DFT (PBEsol) gives YTh₃C₃O [#221] an ω_ln of 27.3 meV, a London penetration depth λ_L in the clean limit of 81 nm, a clean-limit coherence length of 41 nm, a relative spread of the superconducting gap Δ_k across the Fermi surface of 36 % and a λ × mean-squared phonon energy of 753 meV². DFT (PBEsol) predicts that Ba₂RhGe [#38] has an ω_ln of 6.8 meV, a London penetration depth λ_L in the clean limit of 87 nm, a clean-limit coherence length of 128 nm, a relative spread of the superconducting gap Δ_k across the Fermi surface of 48 % and a λ × mean-squared phonon energy of 68 meV². DFT (PBEsol) predicts that AcMg₂ [#194] has an ω_ln of 7.7 meV, a London penetration depth λ_L in the clean limit of 99 nm, a clean-limit coherence length of 43 nm, a relative spread of the superconducting gap Δ_k across the Fermi surface of 22 % and a λ × mean-squared phonon energy of 120 meV². DFT (PBEsol) gives Ag₃Hg₂GaO₂ [#164] an ω_ln of 9.8 meV and a λ × mean-squared phonon energy of 100 meV². DFT (PBEsol) predicts that Ba₂Sr [#63] has an ω_ln of 5.0 meV and a λ × mean-squared phonon energy of 8 meV². DFT (r2SCAN) predicts that TcIrB₄ [#25] has an ω_ln of 25.8 meV, a λ_L (clean limit, r2SCAN) of 68 nm, a ξ_0 (clean limit, r2SCAN) of 69 nm, a Fermi-surface variation of the superconducting energy gap Δ calculated with r2SCAN of 60 % and a λ⟨ω²⟩ (r2SCAN) of 1302 meV². DFT (PBEsol) predicts that Sn₂AsSe [#166] has an ω_ln of 10.9 meV, a London penetration depth λ_L in the clean limit of 45 nm, a clean-limit coherence length of 41 nm, a relative spread of the superconducting gap Δ_k across the Fermi surface of 26 % and a λ × mean-squared phonon energy of 178 meV². DFT (PBEsol) gives Ra₅Ba [#65] an ω_ln of 4.0 meV and a λ × mean-squared phonon energy of 6 meV². DFT (PBEsol) predicts that ZrGe3 [Cmcm] has an ω_ln of 17.0 meV, a London penetration depth λ_L in the clean limit of 57 nm, a clean-limit coherence length of 3556 nm and a λ × mean-squared phonon energy of 141 meV². DFT (PBEsol) gives Cd₂Pb₃ [#139] an ω_ln of 3.8 meV, a London penetration depth λ_L in the clean limit of 40 nm, a clean-limit coherence length of 119 nm, a relative spread of the superconducting gap Δ_k across the Fermi surface of 30 %, a λ × mean-squared phonon energy of 43 meV² and a μ₀H_c(0 K) of 47 mT. DFT (PBEsol) gives Zr₂CO [#166] an ω_ln of 30.5 meV, a London penetration depth λ_L in the clean limit of 39 nm, a clean-limit coherence length of 540 nm, a relative spread of the superconducting gap Δ_k across the Fermi surface of 52 % and a λ × mean-squared phonon energy of 686 meV². DFT (PBEsol) predicts that Ti6PtTe [Pm-3] has an ω_ln of 21.4 meV, a London penetration depth λ_L in the clean limit of 72 nm, a clean-limit coherence length of 2499 nm and a λ × mean-squared phonon energy of 201 meV².